Computed values

When the etch step HF(g) → F (on 1 Ga) + H (on 1 P) (HF splitting its H-F bond, starting over Ga and P) on (110)-oriented GaP with a clean surface (1.25 nm² cell) is calculated with r²SCAN+rVV10, the F-H distance at the transition state (a bond that the reaction breaks) is 1.25 Å and the lower bound on the transition state's imaginary frequency is 846 cm-1. When a nearest-neighbor Ga$_{Ag}$–Va$_{Ag}$ pair in Ag (in the lowest form on its migration path) is calculated with PBEsol (remark: this method missed its lab check), the relaxation volume is -6.8 Å³. When an ordered monolayer of the alkyne C12H5F17 (Ge-H* + R-C≡CH → Ge-CH=CHR*, R = 1H,1H,2H,2H-perfluorodecyl) on Ge(111), with one H on each top Ge atom (2.41 molecules per nm², 1 per cell) is calculated with optB88-vdW on rev-vdW-DF2 geometries (remark: this kind of calculation missed its lab check; such changes were mostly too negative), the change in work function on coating (the step in the vacuum level, with no band bending) is 0.64 eV. We ran r²SCAN+rVV10 on rescaled PBEsol geometries on the solute Au on the (110) surface of Mo in Im$\bar{3}$m, cubic (unreconstructed, with the step along [1-11], on the vicinal (5 4 -1) surface with terraces 11.5 Å wide, one Au per 8.1 Å of step, relative to Au in place of a top-layer Mo atom in the terrace's middle) (remark: not checked against measurements) and found that its site energy (in place of a step-edge Mo atom) is -0.31 eV, its site energy (in place of a top-layer Mo atom at the step's foot) is 0.76 eV, its site energy (attached to the step as an adatom, with the extra Mo atom at the bulk's energy) is -0.26 eV and its site energy (as an adatom on the terrace, with the extra Mo atom at the bulk's energy) is 0.15 eV. We ran r²SCAN ΔSCF on HSE06 geometries on an O atom (bonded to 3 Zr at 2.01 to 2.17 Å; 2.4 Å from the defect's centre; 1.5 Å into the amorphous ZrO2 from the interface) at an O vacancy (charge -1; spin moment 1 μB; 0.1 Å into the amorphous Al2O3 from the interface) in a stack of a-ZrO$_2$ on a-Al$_2$O$_3$ (remark: atoms' shifts narrowly missed their lab check; one small model of the interface; the mean of any spin-split line) and found that its core-level O 1s binding-energy shift (relative to the mean line inside the amorphous ZrO2 without the defect) is -0.58 eV. We ran HSE06 ΔSCF on r²SCAN geometries on a Zn atom (neighbours O at 1.97, 1.98, 2.03 and 2.04 Å; nearest metal Zn at 3.03 Å) in a-InZnO (In:Zn = 2:1) (defect-free, quenched sample 7) (remark: not checked against measurements; a learned potential made the glass) and found that its core-level Zn 2p binding-energy shift (relative to its element's mean in the defect-free film) is -0.04 eV. We ran r²SCAN+rVV10//rev-vdW-DF2 on N$_2$H$_4$(ad) → 2 NH$_2$(ad) on Ru(0001) (CH$_3$ precoverage: 5.9 nm⁻²) (1.02 nm² cell) (remark: the same calculation in rev-vdW-DF2 missed its lab check on clean surfaces' barriers) and found that its activation barrier from the adsorbed reactant is 0.36 eV, its reverse activation barrier from the separately adsorbed products is 1.96 eV and its energy of the transition state less that on the clean surface, both relative to the gas is 0.47 eV. We ran PBE0-D3(BJ)/SMD//B3LYP-D4 on the aq. reaction producing H$_2$SO$_4$ + Ge(OH)(SiH$_3$)$_2$(OSiH$_3$) from S(O)$_2$(OH)(OOH) + Ge(OH)(SiH$_3$)$_3$ (undissociated molecules at 1 mol/L in pure water, no explicit solvent) (remark: checked against only a few measurements) and found that its Gibbs energy of reaction at 25 °C is -439.7 kJ/mol. We ran r²SCAN with a full core hole on an O atom (neighbours Zn at 2.04 Å (which has 4 O), In at 2.06 Å (4 O), In at 2.13 Å (4 O); 1.87 Å from the defect) at an O vacancy (charge +2; the missing O was bonded to 4 In; nearest metals In at 2.1 Å, In at 2.2 Å, In at 2.4 Å, In at 2.8 Å and Zn at 3.0 Å) in amorphous In-Zn oxide (In:Zn = 1:2) (remark: such values missed their lab check; a learned potential made the glass; includes a lasting rearrangement of the glass) and found that its shift of the onset of the O K-edge absorption (relative to the same atom without the defect) is -0.59 eV and its shift of the centroid of the O K-edge absorption (relative to the same atom without the defect) is 0.17 eV. When an ordered monolayer of the thiol C18H38S (R-SH → RS* + ½ H2, R = octadecyl) on bare Ti(0001) surface (5.39 molecules per nm², 2 per cell) is calculated with r²SCAN+rVV10 on rev-vdW-DF2 geometries (remark: this kind of calculation missed its lab check; r2SCAN+rVV10's magnetism here may be an artefact; such changes were mostly too negative; without spin, though the layer may be magnetic), the change in work function on coating is -2.38 eV. We ran r²SCAN on HSE06 geometries on Tc on Zr's site in monoclinic ZrO2 in P21/c (charge -3, spin 1, about C1 symmetry, nucleus: O with 3 Zr at 2.06 to 2.14 Å, 3.06 Å from the atom with the most spin) (remark: this charge is never the stable one; the ground state is unsure; in a test radical the isotropic part was over 25% off the all-electron value) and found that its isotropic ¹⁷O hyperfine coupling a is -2.78 MHz and its axial ¹⁷O hyperfine coupling b (A∥ = a + 2b) is -0.68 MHz. We ran RPBE//rev-vdW-DF2 on CO* → C* + O* over Si-terminated NbSi$_2$(10$\bar{1}$2) bearing 13.7 Si adatoms/nm² (1.53 nm² cell) (remark: not checked against measurements; the surface itself rearranges; the layer has a lower arrangement that the search missed) and found that its reaction energy (each species adsorbed separately) is -1.22 eV. When an O vacancy with added NH near the interface of SiO2 on the polar faces of 4H-SiC (model 3) (0.8 Å into the amorphous SiO2 from interface 1, the Si face, (0001), of 4H-SiC against SiO2) is calculated with HISS (remark: one site in one model; one charge is only metastable; the passivant doesn't stay bonded at the defect; includes a wider rearrangement of the stack; its rebonding leaves an atom further out short of a bond; the same calculation in HSE06 missed its lab check), the transition level above valence band of 4H-SiC (+2/0) is -0.01 eV. When interstitial Cr in Al8SbAs7 in F-43m (an ordered alloy) is calculated with r²SCAN with HSE06 band edges (remark: a lower state may be missing; a charge may not be stable; a further charge may be stable), the highest stable charge is 2 e. We ran HSE06-D3(BJ)//r²SCAN+rVV10 with a ωB97M-V cluster correction on the etch step (*O)3Si(NH2) + HF(g) + H2O(g) → (*O)2SiF(NH2) + *OH + H2O(g) (HF breaking the Si-O back bond, with H2O as the proton's relay) on α-cristobalite SiO2(101) with 4.9 NH2 per nm² (1.63 nm² cell) (remark: not checked against measurements; a better way to the gas may need less; the surface is metastable, as it has a lower form) and found that its desorption energy of the gaseous product is 0.63 eV. We ran TASK on V_Ga near the HfO$_2$/(0001)-oriented GaN interface (6.1 Å into the GaN from interface 1, the Ga face, (0001), of GaN against HfO2, at a site bonded to 4 N) (remark: one site in one model; a metastable level in HSE06; the same calculation in HSE06 missed its lab check) and found that its transition level above valence band of GaN (-1/-2) is 1.20 eV. When the aqueous conversion of [Cu(C4H5NO4)(H2O)2] (square pyramidal, doublet, ligand bound by 1 amine N and 2 carboxyl O) to [Cu(C4H5NO4)(H2O)4] (octahedral, doublet, ligand bound by 1 amine N and 1 carboxyl O) (balanced by liquid water; ligand, in any protonation state: L-aspartate) is calculated with PBE0-D3(BJ)/SMD//B3LYP-D4 with no outer waters (remark: not checked against measurements), the standard Gibbs energy change at 25 °C is 3.1 kJ/mol. When aqueous Si-O scission with HF as the etching species (Si(OH)$_2$F-OSi(OH)$_3$ cluster for SiO$_2$) (2 further explicit waters, etchant at 1 mol/L, associative path) is calculated with ωB97M-V/SMD//B3LYP-D4 (remark: this method missed its lab check), the Gibbs energy of the reactant complex relative to the separated reactants (25 °C) is 16.7 kJ/mol, the Gibbs energy of the first transition state relative to the separated reactants (Si-F forms and H transfer, 25 °C) is 42.1 kJ/mol, the Gibbs energy of the first intermediate relative to the separated reactants (adduct, 25 °C) is 28.8 kJ/mol, the Gibbs energy of the second transition state relative to the separated reactants (H transfer, 25 °C) is 38.6 kJ/mol, the Gibbs energy of the second intermediate relative to the separated reactants (adduct, 25 °C) is 31.4 kJ/mol and the Gibbs energy of the third transition state relative to the separated reactants (Si-O breaks, 25 °C) is 36.5 kJ/mol. We ran r²SCAN+rVV10 on the band of the Ru-C stretch of CH bonded to two C and Ru (2 modes per cell) at the reacting site after the step O-H* + Ru(EtCp)(dmpd) → O-Ru(EtCp)* + Hdmpd (dmpd = 2,4-dimethylpentadienyl) on HfO$_2$($\bar{1}$11) (monoclinic, hydroxylated, terminal OH 2.3/nm², bridging OH 2.3/nm²) (1.3 nm² cell) (remark: not checked against measurements; the product may have lower forms) and found that its infrared intensity (per cell, field normal to the surface) is 3.7 km/mol. We ran HISS on an O vacancy with added NH near the interface of amorphous HfO2 on amorphous InGa3Zn2O8 (0.7 Å into the amorphous InGa3Zn2O8 from interface 1) (remark: one site in one model; a nearby site is lower; a lower state of another sort isn't counted; a lower structure may be missing; the passivant doesn't stay bonded at the defect; the defect moves or rebonds away from this site; includes a wider rearrangement of the stack; not checked against measurements) and found that its passivation reaction energy (negative if exothermic) exchanging atoms with N2 molecules and H2 molecules (Fermi level at mid-gap of amorphous InGa3Zn2O8) is -2.93 eV and its passivation reaction energy (negative if exothermic) from NH3, releasing H2 (Fermi level at mid-gap of amorphous InGa3Zn2O8) is -1.70 eV. We ran LAK on r²SCAN geometries on an H on metal at an O vacancy holding one H (charge +1) in a-InGaZnO$_4$ obtained at a quenching rate of 3 K ps⁻¹ (remark: such values missed their lab check, which had only other elements; a learned potential made the glass; some sites include a lasting rearrangement of the glass) and found that its size of the quadrupole coupling C_Q of ²H (mean over 24 sites) is 0.059 MHz, its size of the quadrupole coupling C_Q of ²H (lowest of 24 sites) is 0.029 MHz, its size of the quadrupole coupling C_Q of ²H (highest of 24 sites) is 0.103 MHz and its scatter (1σ) of the size of the quadrupole coupling C_Q of ²H (over 24 sites) is 0.018 MHz. We ran HSE06 on r²SCAN geometries on an extra W atom in amorphous Al3O3N (Fermi level at mid-gap) (remark: not checked against measurements; a learned potential made the glass; a higher charge may be more stable) and found that its most stable charge state is 3 e. When diffusion of the Al self-interstitial along the coincidence interface of Al3Sc(111) with Ru(0001) (matched at 3:13 surface cells, rotated by 16.1°, Ru strained by 2.7% and 2.7%) is calculated with PBEsol (remark: the same calculation in r2SCAN missed its lab check; an idealized interface; may depend on the cell's width; metastable, as the host can rebuild around the defect), the migration barrier (along [10-1]) is 1.07 eV, the migration barrier (along [-12-1]) is 1.07 eV, the migration barrier in the easiest direction minus the bulk's is 1.04 eV and the migration barrier in the easiest direction minus the bulk's, plus the segregation energy is -0.61 eV. When the gas-phase protolysis Rh(CH2CHCH2)(CO)2 + CH3CH2OH → Rh(CH3CH2O)(CO)2 + CH3CHCH2 is calculated with PBE0-D3(BJ)//ωB97X-D3(BJ) (remark: the same calculation in ωB97M-V missed its lab check on transition metals' reaction enthalpies), the reaction enthalpy at 298 K is 81.3 kJ/mol.